DFT results

| Formula | Symmetry | System | Functional | Remark | Result |
|---|---|---|---|---|---|
| Rb2ThF6 | Immm | element: F, temperature: 800, vacancies: 0 | PET-MAD, by classical dynamics | - | log10 of the F tracer diffusivity D* (or its upper limit) from 800 K MD simulations of the pristine crystal with a universal ML force field -5.52 cm²/s; base-10 logarithm of the fluorine ionic conductivity (or its upper limit) in the pristine crystal at 800 K from molecular dynamics with a universal interatomic potential -1.01 S/cm; E<sub>a</sub> for F diffusion (perfect crystal, uMLIP-MD) 0.35 eV |
| CaCs<sub>2</sub>F<sub>5</sub>Na | Imma, #74 | element: F, temperature: 800, vacancies: 0 | PET-MAD, by classical dynamics | an upper limit | log10 of the F tracer diffusivity D* (or its upper limit) from 800 K MD simulations of the pristine crystal with a universal ML force field -7.15 cm²/s; base-10 logarithm of the fluorine ionic conductivity (or its upper limit) in the pristine crystal at 800 K from molecular dynamics with a universal interatomic potential -2.38 S/cm |
| Pb2ZnF6 | Cmce | element: F, temperature: 800, vacancies: 0 | PET-MAD, by classical dynamics | an upper limit | log10 of the F tracer diffusivity D* (or its upper limit) from 800 K MD simulations of the pristine crystal with a universal ML force field -7.30 cm²/s; base-10 logarithm of the fluorine ionic conductivity (or its upper limit) in the pristine crystal at 800 K from molecular dynamics with a universal interatomic potential -2.12 S/cm |
| BaF<sub>7</sub>Pa | P2<sub>1</sub>/m, #11 | element: F, temperature: 800, vacancies: 0 | PET-MAD, by classical dynamics | - | log10 of the F tracer diffusivity D* (or its upper limit) from 800 K MD simulations of the pristine crystal with a universal ML force field -5.19 cm²/s; base-10 logarithm of the fluorine ionic conductivity (or its upper limit) in the pristine crystal at 800 K from molecular dynamics with a universal interatomic potential -0.44 S/cm; E<sub>a</sub> for F diffusion (perfect crystal, uMLIP-MD) 0.17 eV |